{"formula": "Ag3RuF8", "sg": "C222", "xc": "DFT (r2SCAN)", "avg. Bader vol. (Ag) [Å^3]": 21.0, "avg. Bader vol. (Ru) [Å^3]": 10.0, "avg. Bader vol. (F) [Å^3]": 15.2}
{"formula": "SrCrVO5", "sg": "C2/c", "xc": "r²SCAN+U", "V/N [Å3/atom]": 12.9}